Calculated properties

Q: What does r2SCAN+rVV10 give for one adsorbed Al atom on a (111)-oriented Cu substrate compressed by 1.5% along both in-plane directions?
A: The nearest Cu neighbor distance in the transition-state geometry of the most favorable hop is 2.35 Å, the adatom height at the transition state of the easiest hop, relative to the clean surface's outermost atom is 1.89 Å, the Bader charge at the saddle point for the most favorable hop is 0.87 e and the Hirshfeld spin moment (absolute value) of the diffusing adatom at the top of the lowest hopping barrier is 0.00 μ_B.